Computed values

1. CsCl-type osmium monosilicide: r2SCAN net magnetic moment 0.00 μB/atom
2. zirconium tungsten rhenium nitride (ZrWRe2N6) in Cmcm, #63, temperature: 300: Boltzmann equation in the hybrid HSE06 (remark: k-mesh untested) mean lattice thermal conductivity at 300 K by the Boltzmann equation in HSE06 35.00 W/(m K), lattice thermal conductivity in its worst direction at 300 K by the Boltzmann equation in HSE06 11.40 W/(m K), ratio of the best direction's lattice thermal conductivity to the worst's at 300 K by the Boltzmann equation in HSE06 4.26
3. zinc molybdenum oxide in I-4, #82, (110) slab: r2SCAN surface energy 0.38 J/m2
4. SrTc2Ge2 in Imma: r2SCAN formation energy -0.37 eV/atom